Compound & Space group & Functional & Result \\
\hline
CoNi$_{15}$Zn$_4$ & P4/mmm, #123 & r²SCAN & Co 3d orbital occupancy per atom 7.7; barycentre of the filled part of the Co 3d band referenced to the Fermi energy -3.34 eV; Ni 3d orbital occupancy per atom 8.9; barycentre of the filled part of the Ni 3d band referenced to the Fermi energy -2.01 eV; Zn 3d orbital occupancy per atom 10; barycentre of the filled part of the Zn 3d band referenced to the Fermi energy -7.29 eV \\
ScCrIr$_4$Ga$_2$ & P4/mmm, #123 & r²SCAN & Ga 4s orbital occupancy per atom 1.2; barycentre of the filled part of the Ga 4s band referenced to the Fermi energy -7.63 eV; Ga 4p orbital occupancy per atom 2.4; barycentre of the filled part of the Ga 4p band referenced to the Fermi energy -4.29 eV \\
Fe2NiP & I-4 & r²SCAN & Fe 3d orbital occupancy per atom 6.8; barycentre of the filled part of the Fe 3d band referenced to the Fermi energy -2.77 eV; Ni 3d orbital occupancy per atom 8.9; barycentre of the filled part of the Ni 3d band referenced to the Fermi energy -2.55 eV; P 3p orbital occupancy per atom 3.9; barycentre of the filled part of the P 3p band referenced to the Fermi energy -5.87 eV \\
Na2Pb3ThS6 & C2/m & r2SCAN+rVV10 & S 3p orbital occupancy per atom 4.8; centroid of the occupied S 3p PDOS (E$_{VBM}$ = 0) -2.08 eV \\
TaMnRh$_2$ & I4/mmm, #139 & r²SCAN & Ta 5d orbital occupancy per atom 3.8; barycentre of the filled part of the Ta 5d band referenced to the Fermi energy -3.34 eV; Mn 3d orbital occupancy per atom 5.4; barycentre of the filled part of the Mn 3d band referenced to the Fermi energy -3.31 eV; Rh 4d orbital occupancy per atom 8.3; barycentre of the filled part of the Rh 4d band referenced to the Fermi energy -3.33 eV \\
Cl2 I4 Rb2 Ti1 & C2/m, #12 & r2SCAN+rVV10 & Rb 4p orbital occupancy per atom 6.0; centroid of the occupied Rb 4p PDOS (E$_{VBM}$ = 0) -10.10 eV; Ti 3d orbital occupancy per atom 2.5; centroid of the occupied Ti 3d PDOS (E$_{VBM}$ = 0) -2.71 eV; I 5p orbital occupancy per atom 5.4; centroid of the occupied I 5p PDOS (E$_{VBM}$ = 0) -1.41 eV \\
Sc2AuGa & Fm-3m & r²SCAN & Ga 4p orbital occupancy per atom 2.8; barycentre of the filled part of the Ga 4p band referenced to the Fermi energy -2.39 eV \\
BaSrLaWO$_6$ & P222, #16 & r2SCAN+U & W 5d orbital occupancy per atom 3.2; centroid of the occupied W 5d PDOS (E$_{VBM}$ = 0) -5.22 eV; O 2p orbital occupancy per atom 5.0; centroid of the occupied O 2p PDOS (E$_{VBM}$ = 0) -4.00 eV \\
Sc2CoPt3Si4 & P-4m2 & r²SCAN & Sc 3d orbital occupancy per atom 1.8; barycentre of the filled part of the Sc 3d band referenced to the Fermi energy -2.23 eV; Co 3d orbital occupancy per atom 8.0; barycentre of the filled part of the Co 3d band referenced to the Fermi energy -1.96 eV; Pt 5d orbital occupancy per atom 8.9; barycentre of the filled part of the Pt 5d band referenced to the Fermi energy -4.89 eV \\
K$_4$UTa$_3$O$_{12}$ & Im-3m, #229 & r2SCAN+U & K 3p orbital occupancy per atom 6.0; centroid of the occupied K 3p PDOS (E$_{VBM}$ = 0) -12.25 eV; U 6d orbital occupancy per atom 1.6; centroid of the occupied U 6d PDOS (E$_{VBM}$ = 0) -4.21 eV; U 5f orbital occupancy per atom 2.6; centroid of the occupied U 5f PDOS (E$_{VBM}$ = 0) -1.76 eV \\
CsAmCdPo$_3$ & Cmcm, #63 & r2SCAN+rVV10 & Cd 4d orbital occupancy per atom 10; barycentre of the filled part of the Cd 4d band referenced to the Fermi energy -8.68 eV; Po 6p orbital occupancy per atom 4.6; barycentre of the filled part of the Po 6p band referenced to the Fermi energy -1.75 eV \\
Zr$_3$Co$_2$Ga$_4$ & C2/m, #12 & r²SCAN & Zr 4d orbital occupancy per atom 3.1; barycentre of the filled part of the Zr 4d band referenced to the Fermi energy -1.94 eV; Co 3d orbital occupancy per atom 7.8; barycentre of the filled part of the Co 3d band referenced to the Fermi energy -2.18 eV; Ga 4s orbital occupancy per atom 1.1; barycentre of the filled part of the Ga 4s band referenced to the Fermi energy -6.86 eV \\
C$_{13}$H$_{11}$N$_3$O & P-1, #2 & r2SCAN+rVV10 & C 2p orbital occupancy per atom 2.7; centroid of the occupied C 2p PDOS (E$_{VBM}$ = 0) -4.88 eV; H 1s orbital occupancy per atom 0.7; centroid of the occupied H 1s PDOS (E$_{VBM}$ = 0) -5.31 eV; O 2p orbital occupancy per atom 4.7; centroid of the occupied O 2p PDOS (E$_{VBM}$ = 0) -3.22 eV \\
cubic perovskite BaGeO$_3$ & - & r²SCAN & Ba 5p orbital occupancy per atom 5.9; barycentre of the filled part of the Ba 5p band referenced to the Fermi energy -9.60 eV; Ge 4s orbital occupancy per atom 0.6; barycentre of the filled part of the Ge 4s band referenced to the Fermi energy -8.02 eV; Ge 4p orbital occupancy per atom 1.0; barycentre of the filled part of the Ge 4p band referenced to the Fermi energy -4.88 eV \\
Li$_4$V$_5$O$_{10}$ & P1, #1 & r2SCAN+U & V 3d orbital occupancy per atom 3.1; centroid of the occupied V 3d PDOS (E$_{VBM}$ = 0) -2.85 eV; O 2p orbital occupancy per atom 5.1; centroid of the occupied O 2p PDOS (E$_{VBM}$ = 0) -4.43 eV \\
Ti$_3$Ir$_2$CuGaAl$_2$ & Amm2, #38 & r²SCAN & Ga 4s orbital occupancy per atom 1.2; barycentre of the filled part of the Ga 4s band referenced to the Fermi energy -7.38 eV; Ga 4p orbital occupancy per atom 2.6; barycentre of the filled part of the Ga 4p band referenced to the Fermi energy -3.68 eV; Al 3p orbital occupancy per atom 2.5; barycentre of the filled part of the Al 3p band referenced to the Fermi energy -3.69 eV \\
La3PI3 & I4132 & r2SCAN+rVV10 & I 5p orbital occupancy per atom 5.2; barycentre of the filled part of the I 5p band referenced to the Fermi energy -4.83 eV \\
AgCuRhO4 & Imma & r2SCAN+U & O 2p orbital occupancy per atom 4.9; barycentre of the filled part of the O 2p band referenced to the Fermi energy -3.93 eV \\
Ti$_3$GeC & Pnma, #62 & r²SCAN & C 2p orbital occupancy per atom 3.4; barycentre of the filled part of the C 2p band referenced to the Fermi energy -3.49 eV \\
Ni$_4$AlSi & Pmc2$_1$, #26 & r²SCAN & Ni 3d orbital occupancy per atom 8.9; barycentre of the filled part of the Ni 3d band referenced to the Fermi energy -2.20 eV; Al 3p orbital occupancy per atom 2.5; barycentre of the filled part of the Al 3p band referenced to the Fermi energy -4.35 eV; Si 3p orbital occupancy per atom 3.0; barycentre of the filled part of the Si 3p band referenced to the Fermi energy -4.94 eV \\
Tl$_3$InSn$_3$S$_8$ & R-3m, #166 & r2SCAN+rVV10 & Tl 6s orbital occupancy per atom 1.8; barycentre of the filled part of the Tl 6s band referenced to the Fermi energy -5.42 eV; Tl 6p orbital occupancy per atom 1.0; In 5s orbital occupancy per atom 0.9; barycentre of the filled part of the In 5s band referenced to the Fermi energy -7.27 eV; In 5p orbital occupancy per atom 1.6 \\
Hf$_5$Ru$_4$In & P4/mmm, #123 & r²SCAN & Hf 5d orbital occupancy per atom 2.9; barycentre of the filled part of the Hf 5d band referenced to the Fermi energy -2.82 eV; Ru 4d orbital occupancy per atom 7.3; barycentre of the filled part of the Ru 4d band referenced to the Fermi energy -2.86 eV; In 5s orbital occupancy per atom 1.1; barycentre of the filled part of the In 5s band referenced to the Fermi energy -6.18 eV \\
ThOSe & P4/nmm, #129 & r²SCAN & Th 6d orbital occupancy per atom 1.7; centroid of the occupied Th 6d PDOS (E$_{VBM}$ = 0) -3.87 eV; Th 5f orbital occupancy per atom 0.6; centroid of the occupied Th 5f PDOS (E$_{VBM}$ = 0) -2.83 eV; O 2p orbital occupancy per atom 4.7; centroid of the occupied O 2p PDOS (E$_{VBM}$ = 0) -4.39 eV \\
BaRu(BO$_3$)$_2$ & R-3, #148 & r²SCAN & O 2p orbital occupancy per atom 4.9; centroid of the occupied O 2p PDOS (E$_{VBM}$ = 0) -4.74 eV \\